Calculated properties

| compound | symmetry | system | functional | remark | result |
|---|---|---|---|---|---|
| TiSi | Pnma | Fe on Ti's site | r2SCAN | not checked against measurements | heat of solution of iron (references: bulk Fe and bulk Ti) 2.37 eV |
| HfB₂ | P6/mmm, No. 191 | interstitial F, most stable position, F coordination: 3 Hf + 8 B, F source: F₂(g) | r2SCAN+rVV10 on rescaled r2SCAN geometries | not checked against measurements | solution energy E_sol excluding zero-point energy 3.00 eV; ZPE-corrected solution energy (ZPE from r2SCAN) 3.07 eV |
| TaN | P-62m | interstitial Co | RPBE on r2SCAN geometries | not checked against measurements; may not be converged with the cell's size | dissolution energy of Co, referenced to bulk Co 5.39 eV |
| V₂N | P3̄1m, No. 162 | interstitial In | RPBE on r2SCAN geometries | not checked against measurements | dissolution energy of In, referenced to bulk In 7.50 eV |
| Ta | P4₂/mnm, No. 136 | interstitial Li | PBEsol on r2SCAN geometries | not checked against measurements | dissolution energy of Li, referenced to bulk Li 3.02 eV |
| amorphous Nb2O5 | - | one N2 molecule, at one cell's lowest site, centred 2.77 Å from the nearest atom of the undisturbed glass, closest contact N to Nb 2.60 Å | PBE0-D3(BJ) on r2SCAN+rVV10 geometries | not checked against measurements; a learned potential made the glass | binding energy of the dissolved species in the host (free gas as zero, negative if bound) -0.36 eV |
| AlV₂C | P6₃/mmc, No. 194 | interstitial Ti | optB86b-vdW on r2SCAN geometries | not checked against measurements; it pushes an atom of V off its site | dissolution energy of Ti, referenced to bulk Ti 3.47 eV |
| MgSiO₃ in non-crystalline form | - | one Kr atom, lowest-energy solute site in one amorphous cell, centred 2.3 Å from the nearest atom of the solute-free host, minimum solute–host separation r(Kr–O) = 2.71 Å | PBE0-D3(BJ) on r2SCAN+rVV10 geometries | not checked against measurements; a learned potential made the glass | binding energy of the dissolved species in the host (free gas as zero, negative if bound) 1.08 eV |